DFT results

## trigonal WMo2 intermetallic (P-3m1), -1% biaxial strain in the (0001) plane
SCAN results
density of states within about 0.2 eV of the Fermi level: 0.492 states/eV per atom
mean Fermi velocity: 8.287 10⁵ m/s
mean in-plane stress, positive in tension: -4.892 GPa

## zinc blende Sn0.5Ge0.5
SevenNet-0 (machine-learned potential) results
shear modulus (Hill average): 11.67 GPa
Young's modulus (Hill average): 31.98 GPa
energy relative to the wurtzite structure: -0.13 meV/atom
Poisson's ratio (Hill average): 0.371
Vickers hardness (empirical estimate): 1.761 GPa
longitudinal speed of sound in a polycrystal: 3.273 km/s

## CdZnTe2 (P3m1)
PBE results
calculated smallest direct gap: 0.839 eV

## niobium molybdenum sulfide NbMoS4, atomically thin sheet
LDA results
density of states within about 0.2 eV of the Fermi level: 0.483 states/eV per atom